Calculations on SnZnO2 [P3m1] (at 12 GPa) with AM05+U (remark: doubtful: it includes the strain energy of another functional's geometry) yield an enthalpy with the R3̄m phase taken as zero of -47.73 meV/atom.